- ZnAl2GeSb4 in I-42m, temperature: 300: r²SCAN c-axis lattice thermal conductivity at 300 K from the Boltzmann transport equation with r2SCAN 26.35 W/m-K
- chalcopyrite magnesium silicon diphosphide, temperature: 300: r²SCAN c-axis lattice thermal conductivity at 300 K from the Boltzmann transport equation with r2SCAN 26.03 W/m-K
- Pb4SbP3 in P-3, temperature: 300: r2SCAN+rVV10 c-axis lattice thermal conductivity at 300 K from the Boltzmann transport equation with r2SCAN 0.48 W/m-K
- AlBPN in R3m, temperature: 300, grain: 20: r²SCAN c-axis lattice thermal conductivity at 300 K from the Boltzmann transport equation with r2SCAN 155.43 W/m-K
- hexagonal perovskite RbMgH3 in P63/mmc, temperature: 300: r²SCAN c-axis lattice thermal conductivity at 300 K from the Boltzmann transport equation with r2SCAN 7.06 W/m-K
- hexagonal dipotassium hexafluoronickelate (K2NiF6) in P63mc, temperature: 300: r²SCAN c-axis lattice thermal conductivity at 300 K from the Boltzmann transport equation with r2SCAN 0.80 W/m-K
- tetragonal CuAl3Sb2Te2 in P-4m2, temperature: 300: r²SCAN c-axis lattice thermal conductivity at 300 K from the Boltzmann transport equation with r2SCAN 10.54 W/m-K
- orthorhombic NaAgSbAs in Pna21, temperature: 300: r²SCAN c-axis lattice thermal conductivity at 300 K from the Boltzmann transport equation with r2SCAN 0.97 W/m-K
- hexagonal LiMgTa2O4F in P-6c2, temperature: 300: r²SCAN c-axis lattice thermal conductivity at 300 K from the Boltzmann transport equation with r2SCAN 3.67 W/m-K
- Hg2As3P in P212121, temperature: 300: r²SCAN c-axis lattice thermal conductivity at 300 K from the Boltzmann transport equation with r2SCAN 0.51 W/m-K
- Co2Al4O9 in P-3c1, temperature: 300: r²SCAN c-axis lattice thermal conductivity at 300 K from the Boltzmann transport equation with r2SCAN 38.27 W/m-K
- trigonal Li2CaO2 in P-3m1, temperature: 300, grain: 20: r²SCAN c-axis lattice thermal conductivity at 300 K from the Boltzmann transport equation with r2SCAN 8.34 W/m-K
- tetragonal CuAuInAlTe4 in I-4, temperature: 300: r²SCAN c-axis lattice thermal conductivity at 300 K from the Boltzmann transport equation with r2SCAN 0.51 W/m-K
- antiperovskite Mg3BiN, temperature: 300: r2SCAN+rVV10 c-axis lattice thermal conductivity at 300 K from the Boltzmann transport equation with r2SCAN 6.98 W/m-K
- rhombohedral BeAlAsTe in R3m, temperature: 300: r²SCAN c-axis lattice thermal conductivity at 300 K from the Boltzmann transport equation with r2SCAN 45.53 W/m-K, r2SCAN isotope effect P = (κ_pure − κ_nat)/κ_nat on the lattice thermal conductivity at 300 K 16.4 %
- GaAlF6 in R-3, temperature: 300: r²SCAN c-axis lattice thermal conductivity at 300 K from the Boltzmann transport equation with r2SCAN 15.36 W/m-K